Computed values

Calculations on the adsorbed product of the step O-H* + TaCl5 → O-TaCl4* + HCl on silanol-terminated SiO2 (α-cristobalite, (101) face) with 4.9 single ≡Si–OH sites per nm² (0.61 nm⁻² coverage) with r2SCAN on r2SCAN+rVV10 geometries (remark: the product may have lower forms) yield a change in vacuum level on adsorption (after minus before) of 0.33 eV.